Compound & Symmetry & Method & Remark & Result \\
\hline
Ag$_{3}$SF & C2/m & r2SCAN & - & occupation n_4d per Ag atom 9.8; band center ε_4d − E$_{VBM}$ of occupied Ag states -3.61 eV; occupation n_3p per S atom 4.9; band center ε_3p − E$_{VBM}$ of occupied S states -3.61 eV; occupation n_2p per F atom 5.7; band center ε_2p − E$_{VBM}$ of occupied F states -4.13 eV \\
BaIr$_{2}$Ga$_{5}$ & Immm & r2SCAN & - & DOS at the Fermi level (SOC included) 0.38 per eV per atom \\
Mg$_{4}$RhGa & I4/mcm & r2SCAN & - & shear modulus G 19.2 GPa; Young's modulus E 52.2 GPa; Poisson ratio (ν) 0.36; density ρ 3.89 g/cm^3; incompressibility K 62.5 GPa; universal anisotropic index 12 \\
Y$_{4}$Pd$_{3}$Au & Pmm2 & r2SCAN & metallic, and in good metals electrons carry most of the heat & K/μ 3.21; compressional wave velocity 3.98 km s⁻¹; transverse speed of sound 1.87 km s⁻¹; average speed of sound 2.10 km s⁻¹; θ$_{D}$ 221 K; minimum lattice thermal conductivity κ$_{min}$ 0.54 W/(m·K) \\